HSE06 hybrid DFT run on NbFe3Sr3Si2O14 in P321 finished: enthalpy of formation = -2.66 eV/atom
r2SCAN meta-GGA run on ZnCuKTe2 in Pnma finished: shear modulus = 16 GPa, Young modulus = 41 GPa